HSE06 with spin-orbit coupling run on sulvanite Cu₃NbTe₄ (P4̄3m, #215) finished: fraction of the CBM spin texture along a single axis (HSE06) = 50 %, spin splitting at the bottom of the conduction band with the HSE06 hybrid functional = 0.000 meV, bandgap calculated using HSE06 with SOC = 1.46 eV, valence-band-edge spin splitting calculated with HSE06 = 0.000 meV, energy separation between the VBM and the split-off band in HSE06 = 0.361 eV, linear spin-splitting coefficient at the conduction band minimum (HSE06) = 0.19 eV Å
HSE06 with spin-orbit coupling run on Cu₃NbSe₂S₂ (Cmm2, #35) finished: fraction of the CBM spin texture along a single axis (HSE06) = 83 %, spin splitting at the bottom of the conduction band with the HSE06 hybrid functional = 0.000 meV, bandgap calculated using HSE06 with SOC = 2.29 eV, single-axis spin fraction at the valence band edge in HSE06 = 94 %, valence-band-edge spin splitting calculated with HSE06 = 3 meV, HSE06 k-linear spin-splitting coefficient at the VBM = 0.13 eV Å